DFT results

| formula | symmetry | system | functional | result |
|---|---|---|---|---|
| Sb2SSeTe | R3m, No. 160 | +1.5% biaxial strain in the (0001) plane | GLLB-SC | average electron effective mass 0.26 m_e |
| nickel silicide (NiSi2) | Fm-3m, No. 225 | +2% biaxial strain in the (111) plane, other dimensions held | DFT (PBE) | N(E) within ~0.2 eV of EF 0.317 states/eV per atom; mean magnitude of the group velocity on the Fermi surface 6.921 10⁵ m/s; strain energy per atom 10.15 meV per atom; direction-averaged in-plane stress σip (positive for tension) 5.922 GPa |